| compound | space group | case | method | remark | result |
|---|---|---|---|---|---|
| Ga4AlIn3P8 | R3m | - | LDA | - | VRH shear modulus G 43.90 GPa; E_Hill 111.6 GPa; elastic stiffness constant C11 145.4 GPa; elastic stiffness constant C12 50.64 GPa; elastic stiffness constant C13 44.14 GPa |
| Pt2GeSi | Pmn21 | +1.5% uniaxial strain along [010] | LDA | - | near-Fermi-level density of states (DOS, window half-width ≈ 0.2 eV) 0.237 states/eV per atom |
| orthorhombic VCr3B3C | Amm2 | biaxial ε∥ = +1.6%, (001) plane | MACE-MPA-0 (machine-learned potential) | - | E(ε) − E(0) 8.564 meV per atom; half-trace of the in-plane stress tensor (compression negative) 10.20 GPa |
| NaLiNb2O6 | R3 | +1% biaxial strain in the (0001) plane | GGA-PBE | - | calculated electronic band gap 3.2 eV |
| orthorhombic NbSi3C2Ge2 | Amm2 | - | rev-vdW-DF2 | - | near-Fermi-level density of states (DOS, window half-width ≈ 0.2 eV) 0.325 states/eV per atom |
| rhombohedral ZrCr3N4 | R-3m | - | SevenNet-l3i5 (machine-learned potential) | - | VRH shear modulus G 73.55 GPa; E_Hill 201.9 GPa; elastic stiffness constant C11 408.4 GPa; elastic stiffness constant C12 297.3 GPa; elastic stiffness constant C13 198.8 GPa; elastic stiffness constant C33 279.3 GPa |
| trigonal Ga3AlN2P2 | P3m1 | - | GGA-PBEsol | - | heat of formation -0.4 eV atom⁻¹ |
| Hf5O4N | R-3m | on the lattice of Hf5C4N | GGA-PBEsol | - | near-Fermi-level density of states (DOS, window half-width ≈ 0.2 eV) 0.444 states/eV per atom |
| monoclinic Hf3Zr3O2 | C2 | - | GGA-PBE | doubtful: it includes the strain energy of another functional's geometry | heat of formation -1.4 eV atom⁻¹ |
| rhombohedral Mg2CdZn2O5 | R3m | - | PW91 | - | heat of formation -1.9 eV atom⁻¹ |
| Sn5Ge11 | Pmm2 | - | r²SCAN | - | near-Fermi-level density of states (DOS, window half-width ≈ 0.4 eV) 0.041 states/eV per atom |
| orthorhombic GeSi2O6 | C222 | - | HSE06 | - | calculated electronic band gap 6.6 eV |